Q: What does DFT-r2SCAN give for the (100) surface of GaAl3 (space group P21/m) (19.9 Å film)?
A: The workfunction is 4.34 eV.

Q: What does DFT-PBEsol give for the (100) surface of Co2NiSi6 (space group I4/mmm) (7.5 Å film)?
A: The workfunction is 5.08 eV.

Task: estimate the DFT-PBE result for the (100) surface of Ru2GaP (space group P21) (14.1 Å film).
Answer: workfunction 4.59 eV

Q: What does PBE+SOC give for a 2D sheet of 2H-niobium disulfide (space group P6$_{3}$/mmc, hexagonal) (thickness of 4 layers)?
A: The workfunction is 6.11 eV.

Task: estimate the DFT (LDA) result for the (010) surface of TiMo2 (space group Fmmm) (9.1 Å film).
Answer: workfunction 4.94 eV

Task: estimate the vdW-DF-cx result for the (001) surface of Ru2Ir (space group C2/m) (6.2 Å film).
Answer: workfunction 4.95 eV

Q: What does DFT-PBE give for a (10$\bar{1}$0)-oriented dinickel germanide surface (space group P6$_{3}$/mmc, hexagonal) (3.5 Å thick film)?
A: The workfunction is 4.55 eV.

Q: What does r2SCAN+D3(BJ) give for a (110)-oriented rock-salt tantalum carbide surface (11.0 Å thick film)?
A: The workfunction is 4.01 eV.
Measurements on TaC (Fm-3m) find a work function of 3.8 eV.

Task: estimate the DFT-PBEsol result for a (001)-oriented Cu2 Zn1 surface (space group Cmcm, orthorhombic) (9.2 Å thick film).
Answer: workfunction 4.55 eV

Q: What does DFT-PBE give for a (110)-oriented tetragonal tungsten disilicide surface (space group I4/mmm, tetragonal) (9.1 Å thick film)?
A: The workfunction is 4.33 eV.
In experiments on WSi2 (I4/mmm), the work function is 4.62 eV.

Q: What does WC give for a (001)-oriented B20 nickel monosilicide surface (space group P2$_{1}$3, cubic) (4.5 Å thick film)?
A: The workfunction is 4.69 eV.
In the lab, NiSi (Pnma) shows a work function of 4.84 eV.

Task: estimate the DFT (LDA) result for a (001)-oriented titanium monoselenide surface (space group Pnma, orthorhombic) (9.4 Å thick film).
Answer: workfunction 4.14 eV

Task: estimate the DFT-PBE result for a (110)-oriented Ge1 Si1 W1 surface (space group I4mm, tetragonal) (13.9 Å thick film).
Answer: workfunction 4.36 eV

Q: What does DFT-PBE give for a (110)-oriented L21 VMn$_{2}$Si surface (4.0 Å thick film) (remark: doubtful)?
A: The workfunction is 4.40 eV.

Task: estimate the RPBE+D3 result for the (10-10) surface of hcp Cd (space group P63/mmc) (10.2 Å film).
Answer: workfunction 3.88 eV
Experiment gives Cd (P63/mmc) a work function of 4.22 eV (polycrystal or average over low-index faces).

Q: What does DFT-PBE give for a (010)-oriented Ge1 Ni2 Si1 surface (space group P2$_{1}$/m, monoclinic) (5.1 Å thick film)?
A: The workfunction is 4.53 eV.

Task: estimate the vdW-DF-C09 result for the (001) surface of W2MoSi6 (space group C222) (13.2 Å film).
Answer: workfunction 4.24 eV

Task: estimate the PBE+D3(BJ) result for a (001)-oriented Au1 Cu2 Sn1 surface (space group Cmcm, orthorhombic) (8.8 Å thick film).
Answer: workfunction 4.38 eV

Q: What does DFT-PBE give for a (11$\bar{2}$0)-oriented In1 N2 Sc1 surface (space group R$\bar{3}$m, rhombohedral) (4.9 Å thick film)?
A: The workfunction is 3.97 eV.

Q: What does DFT-PBE give for a (001)-oriented rock-salt zirconium nitride surface (space group Fm$\bar{3}$m, cubic) (9.2 Å thick film)?
A: The workfunction is 2.15 eV.
Experiment gives ZrN (Fm-3m) a work function of 3.9 eV.

Q: What does DFT (LDA) give for a (10$\bar{1}$0)-oriented Mo1 N2 Ti1 surface (space group P$\bar{3}$m1, trigonal) (9.8 Å thick film)?
A: The workfunction is 4.50 eV.

Task: estimate the DFT-PBE result for the (11-20) surface of MoRuN2 (space group P63/mmc) (5.8 Å film).
Answer: workfunction 4.36 eV

Task: estimate the DFT-PBEsol result for a (100)-oriented Mo1 Si4 W1 surface (space group C2/m, monoclinic) (15.7 Å thick film).
Answer: workfunction 4.59 eV

Task: estimate the DFT-PBE result for a (010)-oriented orthorhombic dimolybdenum carbide surface (12.1 Å thick film).
Answer: workfunction 4.11 eV
Experiment gives Mo2C (phase not stated) a work function of 4.74 eV.